Computed values

BaIn3NbMo11S12 in Pm, #6 by r²SCAN+rVV10 -> modulus of elasticity in shear 27 GPa, Young modulus 70 GPa
Co6Pt18BP3 in Pmmm by r²SCAN -> modulus of elasticity in shear 77 GPa, Young modulus 207 GPa
AcWN3 in R3c, #161 by r²SCAN+rVV10 -> modulus of elasticity in shear 79 GPa, Young modulus 207 GPa
TiNb3O6 in R-3 by r²SCAN -> modulus of elasticity in shear 79 GPa, Young modulus 205 GPa